Calculated properties

At the DFT (r2SCAN) level, Li2PdO2 (C2/c, monoclinic) shows a calculated energy band gap of 0.0 eV. According to DFT (PBEsol), Mg2AsTe2 (P63/mmc, hexagonal) (at 6 GPa) has a N(E) within ~0.2 eV of E_F of 0.630 states/eV per atom. At the r2SCAN+rVV10 level, RuWO5 (Amm2, orthorhombic) (+2.25% biaxial strain in the (010) plane) shows a N(E) within ~0.2 eV of E_F of 0.299 states/eV per atom. According to rev-vdW-DF2, Ti2SiPb (P-6m2, hexagonal) has a N(E) within ~0.2 eV of E_F of 0.575 states/eV per atom and a ⟨v_F⟩ of 2.857 10⁵ m/s. According to PET-OMAD-S (machine-learned potential), HfZr2C2N (P3m1, trigonal) has a C44 of 179.5 GPa, a polycrystalline Poisson's ratio ν (Hill average) of 0.219, a polycrystalline longitudinal sound velocity of 7.003 km s⁻¹, an aggregate shear-wave velocity V_S of 4.199 km s⁻¹ and a θ_D from elastic constants of 599.7 K. According to DFT-LDA, TaPt3S6Te2 (P-6m2, hexagonal) (remark: doubtful: it includes the strain energy of another functional's geometry) has an E_form of -0.3 eV atom⁻¹. According to DFT-LDA, Mo3VS8 (Imm2, orthorhombic) has a calculated energy band gap of 0.0 eV. According to PW91, In2AlN3 (Cmc21, orthorhombic) (-2.4% biaxial strain in the (100) plane) has a calculated energy band gap of 1.0 eV. According to DFT (r2SCAN), Cd4TeSeS2 (Cm, monoclinic) has an E_form of -0.7 eV atom⁻¹. According to revPBE, Sr2NbSnO6 (P4/mmm, tetragonal) has a calculated energy band gap of 0.0 eV. According to DFT-LDA, SrPbZr2O6 (Pmm2, orthorhombic) has a calculated energy band gap of 3.2 eV. At the PBE+D3(BJ) level, ZrPtSe4 (P2/c, monoclinic) (+1% biaxial strain in the (100) plane, other dimensions held) shows a ⟨d_NN⟩ of 2.570 Å, a shortest Pt–X distance (X in the first shell) of 2.527 Å and a longest Pt bond length in the first coordination shell of 2.617 Å. According to vdW-DF-cx, LaYAl2O6 (P4/mmm, tetragonal) (+2.25% shear strain between [110] and [001]) has an electron effective mass m* of 0.50 m₀. At the rigid-ion Morse (force field) level, GeSiO4 (Cmmm, orthorhombic) (+1.6% biaxial strain in the (001) plane) (remark: without LO-TO splitting) shows a maximum zone-center phonon frequency (no LO-TO splitting) of 978 cm^-1. At the DFT (PBE) level, B2 PdAl (Pm-3m, cubic) shows a N(E) within ~0.2 eV of E_F of 0.322 states/eV per atom and a ⟨v_F⟩ of 10.39 10⁵ m/s. According to TPSS, ThBiTe (P4/nmm, tetragonal) has a N(E) within ~0.2 eV of E_F of 0.473 states/eV per atom. At the DFT (PBEsol) level, SiGe5P8 (Pm, monoclinic) shows an E_form of 0.2 eV atom⁻¹. At the DFT (PBEsol) level, SnSSe (Cc, monoclinic) (remark: doubtful: it includes the strain energy of another functional's geometry) shows an E_form of -0.3 eV atom⁻¹. At the SevenNet-l3i5 (machine-learned potential) level, CaBi2Pb (P4/mmm, tetragonal) (+1% uniaxial strain along [100]) shows a mean atomic volume of 31 Å³/atom. According to WC, NaBiTi2O6 (P4/mmm) has an E_form of -2.6 eV atom⁻¹. At the DFT (PBEsol) level, Pt2Ge (P63/mmc) shows a crystal density of 16.76 g/cm3, a ⟨d_NN⟩ of 2.570 Å, a cell length a of 4.206 Å, a lattice parameter c of 5.986 Å and an average distance from the Pt site to its first coordination shell of 2.824 Å. At the rev-vdW-DF2 level, h-boron nitride (P63/mmc, hexagonal) (+0.75% shear strain between [11-20] and [1-100]) (remark: doubtful) shows a hole effective mass (harmonic mean over directions) of 0.957 m₀. According to GFN1-xTB (tight binding), HfTi6N7 (I4/mmm, tetragonal) (-1% biaxial strain in the (001) plane) has a mean atomic volume of 9 Å³/atom. At the DFT (r2SCAN) level, Pd3Li3Al2 (Pmm2, orthorhombic) shows a N(E) within ~0.2 eV of E_F of 0.377 states/eV per atom. According to DFT (r2SCAN), LiCuV2O4 (Imma, orthorhombic) has a maximum local spin moment of 2.170 μB. At the DFT (PBE) level, Ru3Ga2Sb2 (C2/m) shows an E_form of -0.1 eV atom⁻¹. According to DFT-LDA, an isolated sheet of ZrS2 (zirconium disulfide) has a lowest zone-center optical phonon frequency (negative if imaginary) of 162.9 cm^-1. At the hybrid DFT (HSE06) level, an isolated sheet of MoSe2 (molybdenum diselenide) (on the lattice of MoS2) shows a calculated lowest direct bandgap of 2.457 eV. At the r2SCAN+rVV10 level, Ba2TiSbS6 (P-3m1, trigonal) shows a calculated energy band gap of 0.0 eV. According to DFT (PBEsol), TiWN2 (P-6m2) (+2% biaxial strain in the (0001) plane, other dimensions held) (remark: doubtful: the average over energy may be far from the value at the Fermi level itself, and can even change the other way) has a N(E) within ~0.2 eV of E_F of 0.493 states/eV per atom. At the DFT-LDA level, CsRbF2 (P4/mmm, tetragonal) shows a calculated lowest direct bandgap of 4.811 eV. At the LDA (VWN) level, Hf3ZrN4 (Imm2, orthorhombic) shows a N(E) within ~0.2 eV of E_F of 0.252 states/eV per atom.